Computed values

Crystal	Symmetry	System	Method	Remark	Result	experiment
AlP3	R-3m	(11-20) surface, 10.6 Å film	DFT (r2SCAN)	-	mean distance to the nearest neighbour 2.272 Å; distance between the film's outermost nuclei 10.48 Å; shortest distance between two atoms 2.202 Å	-
Pd2Al	Pnma, orthorhombic	(100) slab, 8.1 Å film	WC	-	work function 4.23 eV	-
TaFe2Pb3O9	P-3m1	-	PBEsol+DMFT	-	largest lasting moment of a d shell in the paramagnet 4.245 μB; largest instantaneous moment of a d shell 4.340 μB	-
In2GaAlP4	Pm, monoclinic	neutral native phosphorus interstitial, 32-atom cell, from the pure elements	DFT-PBEsol	-	defect formation energy 2.82 eV	-
ordered InAs0.2Sb0.8	I-4, tetragonal	-	MACE-MPA-0+D3(BJ) (machine-learned potential)	-	bulk modulus 46 GPa	-
LiFeCl4	I-4, tetragonal	(100) slab, 8.4 Å film	DFT-PBEsol	-	surface energy 0.07 J/m2	-
BeCdHgTe3	Cm, monoclinic	neutral interstitial hydrogen atom, 36-atom cell	hybrid DFT (HSE06)	-	calculated widest gap near the Fermi level 1.202 eV; calculated gap between filled and empty levels 0.000 eV	-
LaTaN2O	Pmc21, orthorhombic	sulfur-on-nitrogen substitution (4-fold site), 1 in 16	DFT-PBEsol	-	calculated widest gap near the Fermi level 0.989 eV; calculated gap between filled and empty levels 0.000 eV	undoped LaTaN2O (perovskite): optical gap = 2.0 eV (powder, from absorption onset wavelength, diffuse reflectance)
ScNi2Sb	P63/mmc, hexagonal	(11-20) slab, 10.5 Å film	DFT (r2SCAN)	-	calculated band gap 0.00 eV	-
LiNbO3-type zinc metatitanate	-	-	B1WC	-	calculated widest gap near the Fermi level 4.384 eV; calculated gap between filled and empty levels 4.384 eV	ZnTiO3 (R-3): band gap = 3.1 eV
ZrPd5In4	P4/mmm, tetragonal	-	DFT (r2SCAN)	-	volume 17.8 Å³/atom	-
Mg2GeO4	Fddd	(001) surface, 5.4 Å film	rigid-ion Morse (force field)	-	surface energy 1.15 J/m2	-
LaIrGa3	I4mm, tetragonal	-	DFT (r2SCAN)	-	lattice constant a 4.332 Å; lattice constant c 10.59 Å; density 9.031 g/cm³; mean distance to the nearest neighbour 2.620 Å; shortest distance between two atoms 2.438 Å	-
CdHg2SeTe2	Cmc21, orthorhombic	(010) slab, 7.8 Å film	HSE12s	-	ionization energy 5.65 eV	-
CoPdNi2	R3m, rhombohedral	-	PET-OMat-S (machine-learned potential)	-	shear modulus (Hill average) 80.37 GPa; Young's modulus (Hill average) 211.1 GPa; elastic constant C11 312.6 GPa; elastic constant C12 141.8 GPa; elastic constant C13 113.0 GPa; elastic constant C33 334.1 GPa	-
ordered Cs2Te2.5Se0.5	Cm, monoclinic	-	DFT (r2SCAN)	-	mean electron mass 0.44 m_e	-
rutile (titanium dioxide)	-	iridium-on-titanium substitution, 1 in 8	hybrid DFT (HSE06)	-	calculated gap between filled and empty levels 1.277 eV; net spin moment of the cell 1 μB; largest spin moment on one atom 0.558 μB	-
monoclinic gallium(III) sulfide	Cc, monoclinic	selenium-on-gallium substitution (site 2 of 2), 25% Se	DFT (r2SCAN)	doubtful	lattice constant a 11.31 Å	-
Ca2Ga2O5	Ima2, orthorhombic	germanium-on-oxygen substitution (4-fold site), 1 in 20	SevenNet-0 (machine-learned potential)	-	substitution energy 7.31 eV	-
NbRu3Ge2	P4/mmm, tetragonal	(110) slab, 4.2 Å film	rev-vdW-DF2	doubtful: it includes the strain energy of another functional's geometry	surface energy 1.77 J/m2	-
YGaGe	P3m1, trigonal	neutral gallium-on-germanium antisite defect, 24-atom cell, from the pure elements	hybrid DFT (HSE06)	doubtful: it includes the strain energy of another functional's geometry	defect formation energy -0.21 eV	-
La2Co4SiGeN2	Amm2, orthorhombic	-	MACE-MPA-0 (machine-learned potential)	-	bulk modulus 125 GPa	-
Hf2GaC	R-3m	(11-20) surface, 6.5 Å film	DFT (r2SCAN)	doubtful	density of states within about 0.2 eV of the Fermi level 0.627 states/eV per atom	-
Ba5SSe4	Immm	(100) surface, 4.6 Å film	DFT (r2SCAN)	-	surface energy 0.51 J/m2	-